Simulation summary

Calculations on the (11-20) surface of GaAlP2 (space group P3m1) (9.6 Å film) with GGA-PBEsol yield an electron affinity χ of 4.1 eV.
With PBE+D3(BJ), we obtain for ordered In0.2Al0.8P(11-20) (space group No. 160) (7.8 Å film) an electron affinity χ of 4.4 eV.
With LDA+SOC, we obtain for an ultrathin sheet of ordered In0.5Ga0.5Se (space group No. 156) (3 layers) (remark: doubtful) an electron affinity χ of 4.9 eV.
Calculations on Bi1 Ga2 P1(11-20) (space group No. 160) (6.3 Å film) with AM05 yield an electron affinity χ of 4.4 eV.